First-principles data

In2 Ir1 Sr6 (No. 14) by r²SCAN → ΔE_f -0.32 eV per atom
Al1 Y2 Zn16 (No. 160) by r²SCAN → ΔE_f -0.28 eV per atom
Hf1 Pt4 Sb4 Zr2 (No. 121) by r²SCAN → ΔE_f -1.00 eV per atom
Li12Mn2O9 (P1) by r2SCAN+U → ΔE_f -1.99 eV per atom